DFT results

Pb2SSe in P4/nmm, (110) surface, 12.3 Å film by HSE06 hybrid DFT → surface energy γ 0.12 J/m²
Ta2VFe in No. 225, (110) face, 4.3 Å thick by HSE06 hybrid DFT (remark: doubtful: it includes the strain energy of another functional's geometry) → surface energy γ 2.75 J/m²